Simulation summary

With DFT (PBEsol), we obtain for the (010) surface plane of orthorhombic MgScGe₂ [Amm2] (4.0 Å film) a mean distance to the nearest neighbour of 2.631 Å, a distance between the film's outermost nuclei of 2.505 Å and a shortest distance between two atoms of 2.500 Å. With PBE+D3(BJ), we obtain for an ultrathin sheet of rhombohedral bismuth telluride (Bi₂Te₃) [R-3m] (2 layers) a mean distance to the nearest neighbour of 3.098 Å, a height between the outermost atoms of 17.71 Å and a mean spacing of the layers of 10.17 Å.